Simulation summary

| compound | symmetry | method | result |
|---|---|---|---|
| KTlBr4 | P212121 | r²SCAN+rVV10 | bulk modulus 14 GPa |
| CoRh2 | Immm | DFT-r2SCAN | energy of formation 0.06 eV per atom |